Formula; Space group; Functional; Remark; Mixing energy relative to CdIn4As4Se and CdTl4As4Se in the R3m structure [meV/atom]
As4 Cd1 In2 Se1 Tl2; R3m, no. 160; r²SCAN; doubtful: it includes the strain energy of another functional's geometry; 7.081